DFT results

DFT-LDA predicts that Sr$_2$TeI$_2$ (space group P$\bar{3}$m1) (-1% equibiaxial strain in (0001)) has a wavenumber of the lowest-lying optical phonon at the Brillouin zone centre (negative if imaginary) of 47.20 cm⁻¹.
GGA-PBEsol gives HgMg$_3$S$_2$Te$_2$ (space group P3m1) a wavenumber of the lowest-lying optical phonon at the Brillouin zone centre (negative if imaginary) of 21.35 cm⁻¹.
GGA-PBEsol predicts that Pb2SSeTe2 (space group C2) has a wavenumber of the lowest-lying optical phonon at the Brillouin zone centre (negative if imaginary) of -60.35 cm⁻¹.
HSEsol predicts that tetragonal MoGe$_2$ has a wavenumber of the lowest-lying optical phonon at the Brillouin zone centre (negative if imaginary) of 197.0 cm⁻¹.
GGA-PBEsol predicts that LuZr3N4 (space group Pm-3m) has a wavenumber of the lowest-lying optical phonon at the Brillouin zone centre (negative if imaginary) of 171.6 cm⁻¹, a λ of 0.559 and a 300 K electron mean free path of 7.231 nm.
SevenNet-0 (machine-learned potential) predicts that NiAuSn (space group I4/mmm) (-1.5% uniaxial strain parallel to [100]) has a wavenumber of the lowest-lying optical phonon at the Brillouin zone centre (negative if imaginary) of 40.69 cm⁻¹.
SevenNet-0 (machine-learned potential) gives Ca$_2$BiIO$_6$ (space group R3) a wavenumber of the lowest-lying optical phonon at the Brillouin zone centre (negative if imaginary) of 98.02 cm⁻¹.
r²SCAN predicts that Sr$_2$LuBiO$_6$ (space group C2/m) has a wavenumber of the lowest-lying optical phonon at the Brillouin zone centre (negative if imaginary) of 73.88 cm⁻¹, an average high-frequency dielectric constant of 4.358 and a long-wavelength index of refraction (isotropic average) of 2.088.
GGA-PBEsol gives RbNa$_2$P (space group Pmmn) a wavenumber of the lowest-lying optical phonon at the Brillouin zone centre (negative if imaginary) of 48.05 cm⁻¹.
r²SCAN predicts that BeZn$_2$CdS$_4$ (space group P$\bar{4}$2m) has a wavenumber of the lowest-lying optical phonon at the Brillouin zone centre (negative if imaginary) of 76.06 cm⁻¹, an average high-frequency dielectric constant of 5.361, a long-wavelength index of refraction (isotropic average) of 2.315 and a signed birefringence (n$_ε$ − n$_ω$) of -0.022.
GFN1-xTB (tight binding) predicts that ordered Si$_{0.25}$Ge$_{0.75}$ (space group R3m) (-1.5% equibiaxial strain in (0001)) has a wavenumber of the lowest-lying optical phonon at the Brillouin zone centre (negative if imaginary) of 45.52 cm⁻¹.
rev-vdW-DF2 predicts that AgGaTe$_2$ (space group I$\bar{4}$2d) has a wavenumber of the lowest-lying optical phonon at the Brillouin zone centre (negative if imaginary) of -61.28 cm⁻¹.